{"compound": "InAl5N4P2", "space_group": "Cm", "system": "V_{Al}^{0} (site 1 of 5), 36 atoms/cell", "method": "r2SCAN meta-GGA", "remark": "doubtful", "density of states within about 0.4 eV of the Fermi level [states/eV per atom]": 0.064}